Calculated properties

NaInCl4 (sodium tetrachloroindate) (#82) by LMBJ (remark: doubtful) → hole mass (harmonic mean over directions) 4.259 m_e